DFT results

Crystal & Symmetry & System & Theory & Remark & Result \\
\hline
Ti-Cu-Sn compound TiCuSn & P6₃mc, No. 186 & - & DFT-r2SCAN & - & thermal pressure at 300 K (a) 4.5 MPa/K; thermal pressure at 300 K (b) 4.5 MPa/K; thermal pressure at 300 K (c) 1.3 MPa/K \\
MgV₄O₉ (magnesium vanadium oxide) & P4/n, No. 85 & - & r2SCAN+U & - & net magnetic moment 0.00 μB/atom \\
Gd₂OS₂ & P2₁/c, No. 14 & - & DFT-r2SCAN & - & highest phonon frequency 501 cm-1; mean phonon frequency 217 cm-1; Debye temperature of the mean phonon frequency 417 K; widest phonon gap 58 cm-1; zero point energy 40.4 meV/atom; isochoric specific heat at 298 K 0.283 J/(g K) \\
cubic perovskite CsYbF₃ & - & positive charge carriers (holes) & HSE06+SOC & The holes are so heavy that they may hop rather than move in bands, which the calculation assumes & Seebeck coefficient at 600 K (doping 1e+18 per cm³) 899 μV/K; Seebeck coefficient at 600 K (doping 1e+19 per cm³) 704 μV/K; Seebeck coefficient at 600 K (doping 1e+20 per cm³) 505 μV/K; Seebeck coefficient at 600 K (doping 1e+21 per cm³) 307 μV/K \\